First-principles data

Formula & System & Functional & Remark & Result \\
\hline
H-terminated Si(110) & reaction SiHCl(g) + H* → SiH2Cl* (insertion in a surface bond) at a surface Si atom, 1.25 nm² cell & transition-state theory on rev-vdW-DF2//r²SCAN+rVV10 & not checked against measurements & log10(rate/s⁻¹) per free site from the gas at 1 Torr, 600 °C 4.1; log10(rate/s⁻¹) per free site from the gas at 1 Torr, 800 °C 3.7; log10(rate/s⁻¹) per free site from the gas at 1 Torr, 1000 °C 3.5; log10(k/s⁻¹) from the adsorbed state at 400 °C 11.1; log10(k/s⁻¹) from the adsorbed state at 600 °C 11.4; log10(k/s⁻¹) from the adsorbed state at 800 °C 11.6 \\
Ti substituting for Hf near the a-HfO2/a-SiO2 interface & 0.4 Å into the amorphous HfO2 from interface 2, at a site bonded to 7 O & TASK & one site in one model; a metastable level in HSE06; not converged with the cell's size; the same calculation in HSE06 missed its lab check & thermodynamic charge-state transition energy (-1/-2) measured from the valence band top of amorphous HfO2 4.22 eV \\
AlMe2Cl adsorbed on α-cristobalite SiO2(101) with 4.9 single silanols per nm² & coverage 0.61 per nm², intact & RPA@PBEsol//r²SCAN+rVV10 & not checked against measurements; counts from the monomer, though the vapour can be largely dimers & binding energy to the surface (negative if bound) -1.23 eV \\
gaseous GeMe2(vinyl) & name: dimethyl(vinyl)germanium & ωB97M-V without VV10//ωB97X-D3(BJ) & not checked against measurements & isotropic static electronic polarizability 13.2 Å³ \\